Computed values

Task: estimate the r²SCAN+rVV10 result for the barium manganese antimonide BaMnSb2 (Imm2, no. 44).
Answer: maximum altermagnetic splitting ΔE_max 0.12 eV, average altermagnetic spin splitting 0.007 eV and E(lowest non-altermagnetic order) − E(lowest altermagnetic order) 0.3 meV per magnetic atom

Task: estimate the DFT-r2SCAN result for the lanthanum copper oxide La2Cu2O5 (I41/amd, no. 141).
Answer: maximum altermagnetic splitting ΔE_max 0.14 eV, average altermagnetic spin splitting 0.027 eV and E(lowest non-altermagnetic order) − E(lowest altermagnetic order) 13.0 meV per magnetic atom

Q: What does DFT-r2SCAN give for Li3Mn2Cu2P3 (I4mm)?
A: The maximum altermagnetic splitting ΔE_max is 0.45 eV, the average altermagnetic spin splitting is 0.124 eV and the E(lowest non-altermagnetic order) − E(lowest altermagnetic order) is 2.3 meV per magnetic atom.

Q: What does DFT-r2SCAN give for Li2RuTaO6 (Pc)?
A: The maximum altermagnetic splitting ΔE_max is 0.11 eV, the average altermagnetic spin splitting is 0.025 eV and the E(lowest non-altermagnetic order) − E(lowest altermagnetic order) is -0.2 meV per magnetic atom.

Task: estimate the DFT-r2SCAN result for the copper palladium oxide Cu2PdO3 (Ama2, no. 40).
Answer: maximum altermagnetic splitting ΔE_max 0.23 eV, average altermagnetic spin splitting 0.027 eV and E(lowest non-altermagnetic order) − E(lowest altermagnetic order) 12.4 meV per magnetic atom

Q: What does DFT-r2SCAN give for the thallium copper manganese telluride TlCuMnTe2 (Cc, no. 9)?
A: The maximum altermagnetic splitting ΔE_max is 0.28 eV, the average altermagnetic spin splitting is 0.045 eV and the E(lowest non-altermagnetic order) − E(lowest altermagnetic order) is 19.2 meV per magnetic atom.

Q: What does r²SCAN+U give for the cesium copper vanadium fluoride CsCuVF6 (C2/c, no. 15)?
A: The maximum altermagnetic splitting ΔE_max is 0.28 eV, the average altermagnetic spin splitting is 0.037 eV and the E(lowest non-altermagnetic order) − E(lowest altermagnetic order) is 4.4 meV per magnetic atom.

Q: What does r²SCAN+U give for F5GaNi2O (Pca21, no. 29)?
A: The maximum altermagnetic splitting ΔE_max is 0.02 eV, the average altermagnetic spin splitting is 0.001 eV and the E(lowest non-altermagnetic order) − E(lowest altermagnetic order) is 0.0 meV per magnetic atom.

Task: estimate the r²SCAN+U+rVV10 result for the manganese bromide MnBr2 (Pbcn, no. 60).
Answer: maximum altermagnetic splitting ΔE_max 0.25 eV, average altermagnetic spin splitting 0.044 eV and E(lowest non-altermagnetic order) − E(lowest altermagnetic order) 8.2 meV per magnetic atom

Q: What does DFT-r2SCAN give for Ba2Cu2La2O10SiZn (Aea2, no. 41)?
A: The maximum altermagnetic splitting ΔE_max is 0.24 eV, the average altermagnetic spin splitting is 0.059 eV and the E(lowest non-altermagnetic order) − E(lowest altermagnetic order) is 5.1 meV per magnetic atom.

Task: estimate the r²SCAN+U result for LiCoO2 (Pna21).
Answer: maximum altermagnetic splitting ΔE_max 0.10 eV, average altermagnetic spin splitting 0.024 eV and E(lowest non-altermagnetic order) − E(lowest altermagnetic order) 16.1 meV per magnetic atom

Q: What does r²SCAN+U+rVV10 give for BrClCo (I212121, no. 24)?
A: The maximum altermagnetic splitting ΔE_max is 0.34 eV, the average altermagnetic spin splitting is 0.067 eV and the E(lowest non-altermagnetic order) − E(lowest altermagnetic order) is 5.5 meV per magnetic atom.